Relaxed structures from a DFT study of these cases:
- B on Si's site with added H near the interface of SiO2 on Si(001)
- B on Si's site near the interface of SiO2 on Si(001)

They can include metastable forms and reference structures, such as a clean host or a free molecule. Learned potentials proposed many of the starting structures, and made any amorphous part.

A periodic cell (BH7O86Si165, charge -1, net moment 1 μB), relaxed in r2SCAN:
259
Lattice="12.1738 0 0 0 12.1738 0 -0.3008 0.1299 29.8115" pbc="T T T"
O 5.975 6.071 0.089
Si 9.348 11.251 0.114
O 3.806 1.392 0.197
Si 2.459 8.954 0.401
Si 2.257 0.927 0.537
O 10.401 10.083 0.471
Si 4.489 5.555 0.64
Si 11.728 7.681 0.624
Si 7.103 10.57 0.626
Si 5.285 1.922 0.691
Si 11.898 3.906 0.727
Si 7.46 6.615 0.67
Si 9.55 3.282 0.886
O 9.875 0.304 1.012
Si 2.311 10.985 1.676
Si 3.511 7.341 1.818
Si 6.101 0.082 1.924
Si 1.107 2.433 1.946
Si 7.193 8.59 1.924
Si 10.899 9.43 1.919
Si 8.405 4.962 2.034
Si 12.094 5.869 1.972
Si 4.815 3.735 2.065
Si 9.649 1.398 2.216
Si 4.158 11.562 3.144
Si 1.751 6.643 3.25
Si 5.315 8.009 3.235
Si 0.499 10.421 3.157
Si 2.908 3.14 3.309
Si 9.027 9.094 3.326
Si 7.793 0.691 3.433
Si 11.568 1.787 3.447
Si 6.631 4.285 3.411
Si 10.239 5.556 3.381
Si 1.105 8.55 4.536
Si 3.526 1.22 4.562
Si 5.973 6.179 4.641
Si 4.734 9.802 4.627
Si 10.86 3.68 4.693
Si 2.345 4.918 4.716
Si 8.422 10.961 4.669
Si 12.105 12.111 4.721
Si 7.186 2.48 4.792
Si 9.632 7.342 4.756
Si 1.758 0.612 6.018
Si 5.309 1.83 6.024
Si 0.503 4.308 6.049
Si 4.178 5.53 6.036
Si 11.502 7.974 6.016
Si 2.907 9.156 5.97
Si 6.573 10.365 6.013
Si 10.239 11.56 6.05
Si 9.045 3.075 6.08
Si 7.779 6.732 6.059
Si 9.64 1.231 7.402
Si 1.118 2.455 7.37
Si 4.745 3.676 7.376
Si 8.402 4.902 7.417
Si 12.073 6.138 7.389
Si 3.535 7.352 7.372
Si 7.176 8.553 7.406
Si 10.855 9.755 7.419
Si 2.332 10.965 7.376
Si 5.955 12.188 7.381
Si 7.787 0.638 8.736
Si 11.467 1.86 8.749
Si 2.927 3.079 8.744
Si 1.721 6.726 8.748
Si 6.563 4.273 8.755
Si 10.243 5.522 8.751
Si 5.351 7.938 8.761
Si 9.015 9.135 8.766
Si 0.507 10.395 8.76
Si 4.138 11.569 8.755
Si -0.103 0.054 10.124
Si 3.526 1.246 10.101
Si 7.181 2.458 10.116
Si 10.868 3.696 10.112
Si 2.333 4.899 10.12
Si 5.937 6.094 10.129
Si 9.607 7.302 10.143
Si 1.091 8.547 10.098
Si 4.742 9.754 10.128
Si 8.399 10.985 10.086
Si 9.018 3.1 11.449
Si 10.22 11.602 11.437
Si 1.715 0.667 11.498
Si 5.342 1.854 11.468
Si 0.533 4.276 11.491
Si 4.123 5.5 11.531
Si 7.759 6.687 11.494
Si 11.455 7.916 11.469
Si 2.906 9.12 11.468
Si 6.576 10.395 11.454
Si 9.622 1.271 12.78
Si -0.05 6.102 12.84
Si 7.14 8.554 12.789
Si 10.798 9.757 12.773
Si 2.296 10.959 12.774
Si 5.963 12.218 12.825
Si 1.143 2.485 12.921
Si 4.73 3.648 12.872
Si 8.377 4.865 12.884
Si 3.474 7.325 12.896
Si 10.277 5.526 14.137
Si 8.951 9.186 14.122
Si 0.464 10.326 14.1
Si 4.113 11.544 14.13
Si 7.795 0.741 14.159
Si 11.42 1.853 14.175
Si 5.325 7.996 14.18
Si 6.524 4.233 14.271
Si 1.704 6.659 14.347
Si 2.988 3.029 14.357
Si 9.694 7.391 15.438
Si 8.35 11.06 15.434
Si -0.153 12.142 15.438
Si 10.696 3.659 15.498
Si 5.986 6.191 15.478
Si 3.564 1.091 15.617
Si 1.043 8.57 15.581
Si 4.73 9.797 15.585
Si 7.071 2.381 15.734
Si 2.478 4.871 15.765
H 11.842 3.917 16.412
Si 7.929 6.588 16.668
Si 1.736 0.17 16.793
Si 6.432 10.922 16.775
Si 10.246 11.393 16.753
Si 8.773 3.536 16.875
Si 11.243 8.436 16.871
Si 2.782 9.43 16.879
Si 5.51 1.022 16.983
Si 4.356 5.632 17.031
O 8.228 5.059 17.185
O 10.69 9.908 17.302
B 1.344 4.603 17.431
O 2.25 10.897 17.402
O 0.683 5.767 17.682
H 4.862 4.449 17.797
H 9.995 0.094 17.929
O 7.818 7.616 17.933
O 1.232 1.018 18.096
O 3.048 8.489 18.218
O 6.914 10.179 18.178
O 11.388 7.743 18.344
O 9.188 3.06 18.396
O 1.35 3.637 18.393
Si 4.143 7.362 18.666
O 10.504 5.329 18.823
Si 11.807 6.268 18.812
Si 7.033 8.698 18.827
O 5.526 8.147 19.01
Si 1.684 2.209 19.074
Si 4.687 1.297 19.209
O 3.278 2.124 19.331
Si 9.699 4.117 19.522
O 4.436 11.97 19.823
O 3.729 6.746 20.146
O 5.722 2.096 20.171
O 0.381 6.289 20.222
O 7.854 8.821 20.215
O 0.829 2.033 20.442
O 8.478 4.733 20.37
O 10.733 3.367 20.476
H 2.173 11.07 20.568
O 6.104 5.741 20.761
Si 3.514 11.39 21.049
O 8.09 1.48 21.083
H 2.413 7.926 21.103
O 8.767 11.14 21.116
O 10.671 0.841 21.161
Si 11.573 2.201 21.176
Si 4.744 6.369 21.377
Si 6.635 2.039 21.5
Si 7.333 4.963 21.467
Si 8.134 9.712 21.533
Si 9.177 0.427 21.65
Si 0.523 6.945 21.68
O 1.705 8.04 21.747
O 4.185 10.066 21.693
O 6.816 3.545 22.06
O 11.311 7.668 22.067
O 3.432 0.357 22.199
O 5.12 7.699 22.208
O 4.045 5.249 22.307
O 6.721 9.872 22.294
O 9.176 9.039 22.551
Si 5.254 9.264 22.587
O 5.938 1.118 22.651
O 11.804 2.678 22.706
O 0.77 5.687 22.665
O 7.821 5.869 22.723
Si 4.403 1.155 23.206
O 3.943 2.697 23.156
O 9.991 4.586 23.207
Si 10.387 8.248 23.242
O 9.063 0.501 23.265
Si 3.905 4.244 23.568
Si 11.02 3.517 23.847
Si 8.964 5.661 23.852
O 9.749 7.044 24.128
Si 1.091 5.304 24.19
O 11.292 9.163 24.232
O 5.008 9.44 24.188
O 2.477 4.502 24.265
O 11.335 0.241 24.447
Si 9.879 0.924 24.585
O 4.288 0.474 24.681
O 10.112 2.516 24.729
O -0.071 4.314 24.749
O 5.061 4.526 24.673
O 1.164 6.662 25.045
O 1.734 11.999 24.953
O 4.808 7.064 25.119
O 8.361 5.114 25.24
Si 5.45 8.512 25.447
O 7.078 8.494 25.595
Si 0.255 12.164 25.595
Si 3.123 0.115 25.753
Si 11.194 9.39 25.843
O 9.101 0.437 25.891
Si 4.946 5.633 25.851
O 9.603 9.435 26.111
O -0.218 10.761 26.296
O 0.34 1.328 26.543
Si 1.136 7.386 26.487
O 2.278 8.534 26.494
O 11.881 8.145 26.637
Si 8.08 9.27 26.617
O 2.933 1.405 26.725
Si 7.742 5.086 26.729
O 3.668 5.265 26.747
O 6.275 5.764 26.747
O 3.343 11.014 26.718
O 7.462 10.759 26.79
O 4.835 8.977 26.876
O 7.444 3.567 27.172
Si 8.285 12.101 27.17
Si 3.341 9.489 27.254
Si 1.575 1.935 27.45
O 1.758 3.557 27.598
O 1.394 6.221 27.602
O 7.269 1.048 27.713
O 8.734 5.891 27.73
Si 2.483 5.013 27.809
O 8.161 8.478 28.02
Si 7.274 2.519 28.386
O 9.313 11.734 28.36
Si 8.735 7.155 28.785
O 3.022 9.393 28.838
O 1.273 1.215 28.869
H -0.175 4.268 29.127
O 5.88 2.599 29.221
H 6.025 10.494 29.186
O 8.55 2.793 29.33
O 3.174 5.149 29.264
O 10.268 7.428 29.301
O 0.665 8.461 29.793

A periodic cell (BH7O86Si165, charge -1, net moment 1 μB), relaxed in r2SCAN:
259
Lattice="12.1738 0 0 0 12.1738 0 -0.3008 0.1299 29.8115" pbc="T T T"
O 5.978 6.072 0.088
Si 9.367 11.254 0.104
O 3.814 1.393 0.194
Si 2.463 8.951 0.403
Si 2.264 0.928 0.538
O 10.428 10.096 0.47
Si 4.49 5.557 0.636
Si 11.733 7.68 0.626
Si 7.123 10.573 0.626
Si 5.29 1.923 0.695
Si 11.915 3.91 0.729
Si 7.464 6.621 0.67
Si 9.565 3.291 0.883
O 9.889 0.32 0.987
Si 2.329 10.986 1.676
Si 3.526 7.345 1.821
Si 6.12 0.085 1.922
Si 1.127 2.439 1.948
Si 7.21 8.595 1.927
Si 10.917 9.435 1.918
Si 8.423 4.971 2.031
Si 12.113 5.871 1.975
Si 4.829 3.741 2.066
Si 9.67 1.401 2.205
Si 4.18 11.562 3.144
Si 5.334 8.013 3.238
Si 0.523 10.418 3.159
Si 2.93 3.142 3.314
Si 1.772 6.644 3.254
Si 9.049 9.096 3.324
Si 7.818 0.693 3.426
Si 11.589 1.786 3.442
Si 6.653 4.29 3.406
Si 10.261 5.556 3.381
Si 1.137 8.551 4.542
Si 3.558 1.223 4.563
Si 6.006 6.186 4.643
Si 4.763 9.807 4.63
Si 10.892 3.681 4.689
Si 2.378 4.921 4.721
Si 8.453 10.965 4.665
Si -0.036 12.113 4.718
Si 7.22 2.486 4.784
Si 9.665 7.347 4.754
Si 1.792 0.61 6.018
Si 5.349 1.836 6.021
Si 0.537 4.306 6.049
Si 4.216 5.532 6.04
Si 11.535 7.973 6.019
Si 2.944 9.155 5.976
Si 6.608 10.371 6.012
Si 10.275 11.557 6.044
Si 9.08 3.075 6.076
Si 7.817 6.738 6.06
Si 9.687 1.23 7.394
Si 1.161 2.456 7.37
Si 4.796 3.68 7.379
Si 8.45 4.906 7.412
Si -0.057 6.138 7.39
Si 3.587 7.356 7.38
Si 7.224 8.565 7.408
Si 10.894 9.757 7.42
Si 2.372 10.966 7.379
Si 6.005 12.199 7.378
Si 7.846 0.637 8.735
Si 11.51 1.858 8.746
Si 2.977 3.079 8.739
Si 1.768 6.727 8.747
Si 4.188 11.576 8.743
Si 6.623 4.272 8.757
Si 10.289 5.519 8.752
Si 5.413 7.936 8.767
Si 9.059 9.147 8.779
Si 0.545 10.394 8.761
Si -0.057 0.056 10.124
Si 3.582 1.248 10.096
Si 7.265 2.459 10.115
Si 10.916 3.693 10.114
Si 2.39 4.9 10.114
Si 6.021 6.094 10.138
Si 9.655 7.303 10.138
Si 1.136 8.546 10.098
Si 4.809 9.768 10.113
Si 8.459 11.003 10.112
Si 5.426 1.834 11.438
Si 2.97 9.143 11.435
Si 1.765 0.669 11.488
Si 9.088 3.099 11.482
Si 0.587 4.273 11.478
Si 4.197 5.494 11.511
Si 7.847 6.667 11.527
Si 11.492 7.919 11.465
Si 6.632 10.393 11.467
Si 10.281 11.635 11.473
Si 4.858 3.636 12.823
Si -0.027 6.09 12.821
Si 3.568 7.353 12.838
Si 7.214 8.545 12.794
Si 10.847 9.763 12.773
Si 2.357 10.966 12.763
Si 6.028 12.221 12.836
Si 9.716 1.308 12.855
Si 1.201 2.487 12.909
Si 8.496 4.858 12.95
Si 9.01 9.194 14.138
Si 0.521 10.328 14.079
Si 4.162 11.557 14.132
Si 7.857 0.742 14.185
Si 1.759 6.719 14.222
Si 5.395 7.982 14.171
Si 11.524 1.921 14.274
Si 3.108 3.003 14.253
Si 6.606 4.218 14.283
Si 10.408 5.473 14.256
Si 9.739 7.388 15.447
Si -0.086 12.136 15.426
Si 2.621 4.936 15.515
Si 5.988 6.158 15.489
Si 1.081 8.554 15.539
Si 8.392 11.058 15.469
Si 3.603 1.106 15.63
Si 4.794 9.788 15.557
Si 7.165 2.388 15.764
Si 11.002 3.707 15.767
H 1.398 4.257 16.145
Si 7.954 6.585 16.663
Si 10.314 11.401 16.75
Si 1.784 0.098 16.806
Si 2.849 9.36 16.815
Si 6.448 10.937 16.797
Si 8.904 3.55 16.902
Si 11.296 8.435 16.871
Si 5.538 1.06 17.013
Si 4.325 5.564 17.043
B 0.34 4.203 17.213
O 8.29 5.06 17.154
O 10.774 9.92 17.294
O 2.345 10.824 17.338
O 0.302 5.54 17.591
H 4.822 4.337 17.736
H 10.082 0.107 17.927
O 7.84 7.624 17.92
O 1.261 0.754 18.205
O 0.863 3.329 18.151
O 3.073 8.421 18.16
O 6.875 10.162 18.201
O 11.488 7.774 18.352
O 9.216 3.111 18.459
Si 4.142 7.301 18.661
Si 11.717 6.257 18.82
Si 7.024 8.675 18.825
Si 1.509 2.127 19.001
O 10.299 5.524 19.042
O 5.534 8.069 18.993
Si 4.534 1.41 19.181
O 3.127 2.278 19.176
Si 9.629 4.174 19.617
O 4.233 12.091 19.794
O 3.688 6.72 20.136
O 5.54 2.186 20.2
O 0.422 6.24 20.163
O 7.834 8.811 20.217
O 0.745 1.999 20.429
O 10.737 3.467 20.525
O 8.346 4.626 20.46
H 2.098 10.979 20.607
O 6.031 5.73 20.82
H 2.383 7.909 21.039
Si 3.418 11.418 21.048
O 10.539 0.911 21.115
O 7.937 1.479 21.056
O 8.688 11.163 21.119
Si 11.504 2.224 21.177
Si 4.667 6.374 21.403
Si 6.491 2.042 21.5
Si 8.12 9.706 21.532
Si 9.064 0.467 21.63
Si 7.223 4.924 21.551
Si 0.525 6.895 21.633
O 1.698 8.003 21.711
O 4.23 10.159 21.668
O 11.309 7.614 22.03
O 6.677 3.517 22.145
O 3.279 0.37 22.21
O 5.019 7.73 22.194
O 3.962 5.266 22.342
O 6.728 9.81 22.336
O 9.219 9.055 22.502
O 5.811 1.063 22.609
O 0.772 5.652 22.641
Si 5.223 9.286 22.584
O 11.755 2.648 22.721
O 7.741 5.839 22.784
O 8.995 0.561 23.248
Si 4.293 1.14 23.199
O 3.876 2.696 23.167
O 9.947 4.576 23.193
Si 10.398 8.227 23.201
Si 3.852 4.239 23.591
Si 10.977 3.514 23.848
Si 8.937 5.653 23.859
O 9.723 7.042 24.087
Si 1.056 5.3 24.182
O 11.302 9.13 24.206
O 4.96 9.447 24.184
O 2.434 4.492 24.311
O 11.273 0.245 24.447
Si 9.821 0.941 24.576
O 4.222 0.452 24.67
O 10.07 2.527 24.748
O -0.119 4.325 24.739
O 5.028 4.517 24.676
O 1.675 12 24.948
O 1.12 6.668 25.023
O 4.794 7.059 25.114
O 8.386 5.113 25.268
Si 5.42 8.516 25.435
O 7.047 8.499 25.58
Si 0.198 12.165 25.593
Si 3.064 12.276 25.749
Si 11.17 9.375 25.813
O 9.041 0.439 25.875
Si 4.935 5.63 25.852
O 9.574 9.426 26.055
O -0.263 10.753 26.279
Si 1.104 7.376 26.474
O 2.249 8.52 26.491
O 0.298 1.322 26.556
O 11.85 8.139 26.629
Si 8.064 9.262 26.598
O 2.893 1.396 26.716
Si 7.738 5.075 26.742
O 6.273 5.757 26.736
O 3.289 11.003 26.712
O 3.665 5.269 26.761
O 7.445 10.747 26.802
O 4.807 8.979 26.864
O 7.434 3.552 27.171
Si 3.311 9.479 27.247
Si 8.268 12.091 27.174
Si 1.545 1.93 27.451
O 1.746 3.552 27.601
O 1.369 6.207 27.583
O 7.264 1.035 27.746
Si 2.469 5.011 27.809
O 8.724 5.867 27.758
O 8.172 8.462 27.993
O 9.321 11.722 28.342
Si 7.276 2.516 28.396
Si 8.737 7.151 28.786
O 3.015 9.383 28.834
O 1.266 1.213 28.876
H -0.157 4.275 29.13
O 5.884 2.609 29.23
H 6.04 10.49 29.19
O 8.557 2.804 29.33
O 3.157 5.161 29.267
O 10.269 7.427 29.308
O 0.67 8.458 29.795

A periodic cell (BH7O86Si165, charge -2), relaxed in r2SCAN:
259
Lattice="12.1738 0 0 0 12.1738 0 -0.3008 0.1299 29.8115" pbc="T T T"
O 5.974 6.067 0.078
Si 9.346 11.247 0.117
O 3.803 1.39 0.181
Si 2.453 8.949 0.403
Si 2.255 0.923 0.54
O 10.398 10.077 0.466
Si 4.491 5.554 0.641
Si 11.728 7.676 0.62
Si 7.101 10.57 0.627
Si 5.279 1.918 0.688
Si 11.896 3.898 0.727
Si 7.457 6.61 0.673
Si 9.546 3.279 0.88
O 9.879 0.304 1.002
Si 2.308 10.981 1.674
Si 3.509 7.338 1.817
Si 6.098 0.081 1.924
Si 1.108 2.43 1.947
Si 7.19 8.588 1.921
Si 10.899 9.423 1.917
Si 8.404 4.957 2.034
Si 12.095 5.864 1.966
Si 4.814 3.732 2.062
Si 9.649 1.398 2.21
Si 4.154 11.559 3.142
Si 1.747 6.641 3.245
Si 5.313 8.006 3.233
Si 0.497 10.417 3.154
Si 2.909 3.135 3.307
Si 9.026 9.09 3.322
Si 7.794 0.688 3.429
Si 11.566 1.786 3.445
Si 6.629 4.283 3.41
Si 10.242 5.55 3.378
Si 1.105 8.546 4.535
Si 3.526 1.217 4.563
Si 5.973 6.178 4.641
Si 4.734 9.799 4.627
Si 10.864 3.677 4.691
Si 2.345 4.914 4.714
Si 8.42 10.958 4.666
Si 12.105 12.108 4.718
Si 7.187 2.477 4.791
Si 9.632 7.338 4.752
Si 1.758 0.609 6.018
Si 5.311 1.825 6.025
Si 4.177 5.527 6.035
Si 11.502 7.971 6.015
Si 2.908 9.151 5.971
Si 6.572 10.361 6.013
Si 10.239 11.556 6.048
Si 9.046 3.073 6.079
Si 0.506 4.304 6.051
Si 7.78 6.727 6.059
Si 9.641 1.228 7.4
Si 1.12 2.451 7.37
Si 4.746 3.673 7.372
Si 8.404 4.899 7.417
Si 12.075 6.137 7.386
Si 3.537 7.349 7.37
Si 7.176 8.55 7.404
Si 10.855 9.752 7.419
Si 2.334 10.962 7.371
Si 5.958 12.184 7.38
Si 7.789 0.634 8.736
Si 11.467 1.857 8.748
Si 2.93 3.075 8.744
Si 1.721 6.725 8.746
Si 6.564 4.27 8.752
Si 10.246 5.518 8.75
Si 5.354 7.932 8.76
Si 9.014 9.131 8.766
Si 0.509 10.392 8.757
Si 4.138 11.566 8.752
Si -0.101 0.05 10.124
Si 3.529 1.242 10.104
Si 7.183 2.455 10.118
Si 10.869 3.694 10.113
Si 2.333 4.897 10.12
Si 5.939 6.089 10.131
Si 9.609 7.298 10.142
Si 1.092 8.545 10.099
Si 4.743 9.75 10.128
Si 8.401 10.982 10.088
Si 9.021 3.096 11.448
Si 10.223 11.598 11.437
Si 1.717 0.664 11.498
Si 5.344 1.851 11.469
Si 0.534 4.272 11.49
Si 4.125 5.497 11.531
Si 7.762 6.682 11.495
Si 11.456 7.912 11.466
Si 2.908 9.117 11.47
Si 6.577 10.392 11.453
Si 9.625 1.267 12.779
Si -0.048 6.101 12.838
Si 7.141 8.55 12.787
Si 10.8 9.752 12.775
Si 2.298 10.957 12.774
Si 5.967 12.214 12.825
Si 1.146 2.482 12.919
Si 4.731 3.645 12.869
Si 8.381 4.861 12.888
Si 3.477 7.321 12.897
Si 10.283 5.523 14.143
Si 8.951 9.181 14.125
Si 0.466 10.322 14.102
Si 4.117 11.541 14.13
Si 7.8 0.735 14.162
Si 11.423 1.848 14.177
Si 5.329 7.993 14.181
Si 6.525 4.229 14.27
Si 1.706 6.656 14.348
Si 2.991 3.023 14.356
Si 9.697 7.388 15.443
Si 8.354 11.055 15.437
Si -0.152 12.138 15.44
Si 10.698 3.655 15.499
Si 5.992 6.186 15.477
Si 3.565 1.089 15.62
Si 1.047 8.567 15.582
Si 4.733 9.795 15.587
Si 7.075 2.375 15.733
Si 2.481 4.866 15.764
H 11.84 3.901 16.425
Si 7.932 6.579 16.669
Si 1.737 0.163 16.791
Si 6.435 10.919 16.775
Si 10.248 11.388 16.754
Si 8.774 3.532 16.87
Si 11.247 8.437 16.87
Si 2.785 9.429 16.879
Si 5.516 1.015 16.98
Si 4.359 5.63 17.029
O 8.231 5.054 17.202
O 10.696 9.907 17.316
B 1.349 4.598 17.429
O 2.252 10.894 17.413
O 0.685 5.76 17.684
H 4.869 4.458 17.81
H 9.995 0.086 17.933
O 7.817 7.604 17.941
O 1.232 1.01 18.101
O 3.051 8.491 18.224
O 6.916 10.172 18.182
O 11.395 7.742 18.347
O 9.193 3.054 18.395
O 1.355 3.633 18.395
Si 4.143 7.359 18.662
O 10.506 5.329 18.83
Si 11.81 6.266 18.809
Si 7.033 8.692 18.825
O 5.526 8.141 19.022
Si 1.686 2.203 19.071
Si 4.69 1.294 19.2
O 3.277 2.116 19.34
Si 9.698 4.114 19.517
O 4.445 11.968 19.827
O 3.727 6.743 20.145
O 5.719 2.096 20.172
O 0.383 6.285 20.221
O 7.854 8.814 20.216
O 0.827 2.032 20.442
O 8.477 4.727 20.37
O 10.728 3.365 20.481
H 2.177 11.067 20.562
O 6.102 5.735 20.762
Si 3.518 11.387 21.044
O 8.087 1.474 21.084
H 2.412 7.918 21.098
O 8.768 11.135 21.118
O 10.67 0.839 21.162
Si 11.572 2.199 21.173
Si 4.741 6.367 21.372
Si 6.633 2.035 21.497
Si 7.333 4.958 21.465
Si 8.133 9.706 21.531
Si 9.177 0.423 21.648
Si 0.523 6.941 21.677
O 1.71 8.031 21.749
O 4.184 10.062 21.692
O 6.817 3.541 22.062
O 11.313 7.67 22.065
O 3.429 0.351 22.199
O 5.12 7.694 22.207
O 4.042 5.247 22.305
O 6.721 9.868 22.295
O 9.175 9.034 22.552
Si 5.253 9.26 22.585
O 5.936 1.115 22.651
O 11.804 2.674 22.705
O 0.764 5.684 22.665
O 7.821 5.865 22.721
Si 4.401 1.15 23.204
O 3.941 2.693 23.153
O 9.989 4.58 23.208
Si 10.387 8.244 23.24
O 9.064 0.497 23.265
Si 3.902 4.24 23.564
Si 11.019 3.512 23.846
Si 8.962 5.656 23.851
O 9.751 7.037 24.124
Si 1.089 5.301 24.189
O 11.291 9.161 24.23
O 5.006 9.437 24.185
O 2.473 4.497 24.26
O 11.336 0.237 24.444
Si 9.879 0.918 24.585
O 4.287 0.471 24.68
O 10.112 2.511 24.729
O -0.073 4.31 24.748
O 5.059 4.522 24.669
O 1.163 6.658 25.042
O 1.734 11.992 24.951
O 4.806 7.061 25.112
O 8.358 5.111 25.238
Si 5.448 8.508 25.444
O 7.076 8.49 25.588
Si 0.255 12.16 25.595
Si 4.942 5.631 25.847
Si 11.192 9.386 25.842
Si 3.122 12.284 25.753
O 9.104 0.428 25.89
O 9.601 9.429 26.106
O -0.22 10.758 26.293
O 0.341 1.326 26.539
Si 1.137 7.382 26.486
O 2.278 8.53 26.489
O 11.881 8.141 26.632
Si 8.078 9.264 26.616
O 2.932 1.399 26.722
Si 7.738 5.083 26.729
O 3.663 5.263 26.738
O 6.273 5.764 26.74
O 3.345 11.007 26.712
O 7.461 10.754 26.782
O 4.834 8.97 26.872
O 7.434 3.562 27.163
Si 8.284 12.095 27.17
Si 3.34 9.483 27.256
Si 1.576 1.93 27.453
O 1.761 3.553 27.591
O 1.391 6.215 27.597
O 7.266 1.045 27.699
O 8.73 5.886 27.726
Si 2.483 5.009 27.809
O 8.156 8.469 28.014
Si 7.267 2.514 28.381
O 9.309 11.727 28.357
Si 8.733 7.149 28.789
O 3.019 9.387 28.834
O 1.271 1.208 28.866
H -0.177 4.257 29.125
O 5.871 2.591 29.208
H 6.03 10.5 29.18
O 8.544 2.791 29.319
O 3.178 5.149 29.257
O 10.268 7.427 29.29
O 0.663 8.456 29.777
